crystal; symmetry; case; functional; remark; conduction band minimum below the vacuum level [eV]; observed
Ga2AlP3; P3m1; (11-20) surface, 7.7 Å film; PBE+SOC; -; 4.25; -
rutile HfO2; P42/mnm; (001) surface, 8.0 Å film; DFT-r2SCAN; -; 1.66; HfO2 (phase not stated): electron affinity = 2.5 eV
trigonal Ga2AlPAs2(11-20) surface; P3m1, trigonal; film thickness 4.0 Å; DFT-PBE; -; 3.68; -
Al3BN4; -; two-dimensional crystal; PBE+D3(BJ); -; 2.41; -
orthorhombic InSc2N3(010) surface; Immm, orthorhombic; film thickness 6.8 Å; DFT-PBEsol; -; 3.00; -
monoclinic Sc2O3 (scandia); C2/m, monoclinic; (100) facet, film thickness 16.9 Å; DFT-PBE; -; 2.56; -
BiAs2SbSe3Te3; -; two-dimensional crystal; DFT-HSE06; doubtful; 4.53; -
cubic Cu4OSe(110) surface; P-43m, cubic; film thickness 6.6 Å; DFT-PBE; -; 4.52; -